Crystal, Space group, System, Method, Remark, Engineering tensile strain at peak stress [%]
cubic sodium chloride (NaCl), "Fm3̄m, No. 225", "under uniaxial tension along [111], all other stress components relaxed", PBEsol, not checked against measurements; in r2SCAN an instability sets in before the peak, 52.5
tetragonal titanium aluminide (TiAl), "P4/mmm, No. 123", "L1₀ lattice, pulled along [100], remaining stresses relaxed", RPBE, not checked against measurements; in r2SCAN an instability sets in before the peak, 17.5
trigonal Al3 Ni2, "P3̄m1, No. 164", "D513, tensile strain along [21̄1̄0], remaining stresses relaxed", RPBE, not checked against measurements; in r2SCAN an instability sets in before the peak, 22.5
GaSb, F-43m, "in tension along [111], other stresses relaxed", RPBE, not checked against measurements; in r2SCAN an instability sets in before the peak, 15
cubic tungsten (W), "Pm3̄n, No. 223", "A15 phase, under uniaxial tensile stress along [100]", RPBE, not checked against measurements; in r2SCAN an instability sets in before the peak, 30